Simulation summary

crystal	space group	case	functional	result
FeCoNi₂ intermetallic	#25	+2.25% shear strain between [001] and [100]	vdW-DF-C09	DOS within ~0.2 eV of EF 0.738 states/eV per atom; spin polarisation near the Fermi level -53.01 %; maximum local spin moment 2.654 Bohr magnetons
Sr3C	Cmme	-	rev-vdW-DF2	DOS within ~0.2 eV of EF 1.006 states/eV per atom
Pb₆SiGeO₂	#123	on the lattice of Ca6SiGeO2	DFT-LDA	DOS within ~0.2 eV of EF 0.179 states/eV per atom
Y2Ir6Al	C2/m	-	r2SCAN meta-GGA	DOS within ~0.2 eV of EF 0.677 states/eV per atom
LaAg₂GeSb	#129	-	OFR2	DOS within ~0.2 eV of EF 0.153 states/eV per atom
Pt₂AgIn₄ intermetallic	#166	on the lattice of Ni2AgIn4	HSE06 hybrid DFT	DOS within ~0.2 eV of EF 0.337 states/eV per atom
Ni₂CuIn₅ intermetallic	#44	at 8 GPa	HSE06 hybrid DFT	DOS within ~0.2 eV of EF 0.299 states/eV per atom
θ-Al₂Cu	-	+2.4% biaxial strain in the (100) plane, other dimensions held	HSE06 hybrid DFT	DOS within ~0.2 eV of EF 0.299 states/eV per atom; strain energy 12.41 meV atom⁻¹; mean in-plane normal stress in the tension-positive convention 5.044 GPa